First-principles data

| crystal | symmetry | method | formation energy [eV/atom] |
|---|---|---|---|
| C14 Os<sub>2</sub>Sc | - | DFT (r2SCAN) | -0.5 |
| In<sub>6</sub>P<sub>3</sub>SbAs<sub>2</sub> | P31m, no. 157 | PET-OMAD-S+D3(BJ) (machine-learned potential) | -0.1 |